compound, symmetry, case, functional, remark, result
HfZrO4, Pc, "Ge on Hf's site, polar orthorhombic phase, Hf and Zr in alternate (001) planes, charge -1, spin 1/2, about C1 symmetry, nucleus: Ge with 3 O at 1.85 to 1.93 Å, part of the defect and with the most spin", PBEsol on HSE06 geometries, "this charge is never the stable one; the sign means little, as η is near 1", C_Q(⁷³Ge) -24.2 MHz
transition state for H diffusion into Si-terminated PtSi(011), -, "axes b < a < c, 1.3 H atoms/nm², between its most stable site up to 2.37 Å deep and that 2.37 to 4.73 Å deep", rev-vdW-DF2, -, lower of the two H vibrational frequencies perpendicular to the path (host atoms fixed) 925 cm^-1; upper transverse-mode frequency of hydrogen in the rigid-lattice approximation 1566 cm^-1
"single hydrogen atom at an oxygen vacancy site in amorphous In-Ga-Zn oxide, cation ratio In:Ga:Zn = 1:4:1", -, "H bound to Ga/In at 1.58/2.41 Å, q = +1, no O closer to H than the one at 2.76 Å", DFT (r2SCAN), a learned potential made the glass; this method's wavenumbers just missed their lab check, maximum harmonic vibrational wavenumber of H 1800 cm^-1; Bader charge of H -0.42 e
a-Si₃N₄ surface bearing 4.3 NH₂ groups and 4.3 NH groups per nm², -, "reaction [C6H4N3]* + Hf(NMe2)4 → NMe2* + [C6H4N3]Hf(NMe2)3 (Hf(NMe2)4 = tetrakis(dimethylamido)hafnium) at a full inhibitor layer of benzotriazole (bound by benzotriazole + NH2* → C6H4N3* + NH3; 3.4 per nm²), less one molecule per cell,, 1.16 nm² surface unit cell", rev-vdW-DF2//r²SCAN+rVV10, not checked against measurements; its edge-sharing tetrahedra may be unusually reactive; one patch of a glass that a learned potential made; the slab has a lower form, reaction energy from the separated reactants to the adsorbed products -1.42 eV; ΔE_r for non-interacting reactants going to non-interacting products -0.70 eV
the gas-phase dissociation MoCl4(OEt)⁺ → MoCl4 + OEt⁺ (rearranged), -, -, ωB97M-V//ωB97X-D3(BJ), not checked against measurements; far from the other functionals; the ion is at best metastable, energy of dissociation at 0 K -0.35 eV
clean Cu(111), -, "N atom (bonded to 2 C and Hf, and to Cu of the surface; one of 3 alike) of intact adsorbed HfCp(NMe2)3, 0.67 nm⁻² coverage", r²SCAN on r²SCAN+rVV10 geometries, -, "initial-state Bader charge of N (no core hole) -1.25 e; Bader charge of N with the core hole (hole charge included) -1.20 e; ΔN_Bader of the adsorbate (core-hole state minus ground state, overestimates charge transfer) 0.54"
C, "Fd3̄m, no. 227", "vacancy complexed with the H interstitial, charge state -1, S = 1, approximately C_3v symmetry", PBEsol on HSE06 geometries, such values missed their lab check; not corrected for spin contamination, spin-spin contribution to the zero-field splitting D 2948 MHz; unsigned ZFS E value (electron spin dipolar term only) 0.00 MHz
"Sb-substituted SiGe (F-43m, Ge-site dopant fraction 6.25%, dopant concentration 1.5×10²¹ cm⁻³)", -, "non-SOC calculation, ordered alloy host at its undoped r2SCAN lattice constants, periodic neutral impurity array", TASK on r²SCAN geometries, not checked against measurements; the sampled k-points may miss some valleys, electron Fermi energy referenced to the conduction band edge 0.374 eV
amorphous InGaZnO4 of low density (5.53 g/cm³), -, "Zn atom (bonded to 4 O at 1.90 to 2.09 Å), defect-free, quenched sample 8", DFT (r2SCAN), such values missed their lab check; a learned potential made the glass, ⁶⁷Zn quadrupolar coupling constant C_Q 35.5 MHz; quadrupolar asymmetry 0.15
"AlN(0001), with three F for every four top Al atoms", -, "Al atom (in C2H6Al; bonded to 2 C, and to 2 F of the surface) of reacted AlMe2Cl (split into C2H6Al (on Al and F) and Cl (on Al)), coverage 1.00 per nm²", r²SCAN+rVV10, the slab has an unscreened polarization field; other products may be lower, smallest bond length d(Al–C) 1.90 Å; longest Al-C bond distance 2.02 Å; Al–F bond length to the surface 1.77 Å; z coordinate relative to the highest non-hydrogen atom of the slab without adsorbate 0.9 Å
wurtzite GaN with 2.08% Li and 4.17% Hf on the cation sublattice, -, "zero stress, one Ga₄₅Hf₂LiN₄₈ special quasirandom structure (SQS)", DFT-PBEsol, not checked against measurements, "ε_⊥^S (static, E ⊥ c) 10.38; static dielectric constant along c at fixed strain 11.72"
B3 AlSb, -, "Mg at the Al position, N_defect = 1e20 cm^-3, charge state -1, free-carrier scattering omitted", r²SCAN + T-matrix and Boltzmann transport, this method missed its lab check on dopants that give free carriers; the defect's scattering is probably a little low, κ_ph at T = 200 K 49.7 W m-1 K-1; κ_ph at T = 400 K 27.6 W m-1 K-1; κ_ph at T = 600 K 18.7 W m-1 K-1
amorphous SiO₂ with 4.1 OH/nm², -, "reaction O-[C6H15Si]* + Ru(EtCp)2 → O-Ru(EtCp)* + [C6H15Si]EtCp (Ru(EtCp)2 = bis(ethylcyclopentadienyl)ruthenium) at a full inhibitor layer of butyl(dimethylamino)dimethylsilane (bound by SiMe2(nBu)(NMe2) + H* → SiC6H15* + C2H7N; 2.1 per nm²), less one molecule per cell,, 1.45 nm² supercell, gas pressure 10 Pa", transition-state theory on r²SCAN+rVV10, "not checked against measurements; a higher saddle may lie on the way; from a constrained structure, not a true saddle; one patch of a glass that a learned potential made; the slab has a lower form; with estimated vibrations", "lg(r_net / s⁻¹) per site, competing pathways excluded, T = 150 °C -39.5; lg(r_net / s⁻¹) per site, competing pathways excluded, T = 250 °C -32.4; lg(r_net / s⁻¹) per site, competing pathways excluded, T = 350 °C -27.6"
gas-phase dissociation SeCl(NEtMe)⁻ (in loosely held pieces) → Se(NEtMe) + Cl⁻, -, -, ωB97M-V//ωB97X-D3(BJ), not checked against measurements, energy of dissociation at 0 K 0.66 eV
amorphous Ta₂O₅ with 4.7 OH/nm², -, "(cyclopentadienyl)tris(dimethylamido)hafnium adsorbed, 1.27 nm² supercell, gas pressure 10 Pa", transition-state theory on rev-vdW-DF2//r²SCAN+rVV10, not checked against measurements; one patch of a glass that a learned potential made; the slab has a lower form, "log10 of the fractional coverage of physisorbed or chemisorbed intact molecules in equilibrium with the gas at 250 °C, not counting reactions -3.2"
Mo, "Im3̄m, no. 229", Sc substituting for Mo at the unstable stacking fault for 1/2[111̄] slip on (112), RPBE on r²SCAN geometries, not checked against measurements; the reference site may not be converged, segregation energy at the site closest to the fault plane (negative = bound) -0.255 eV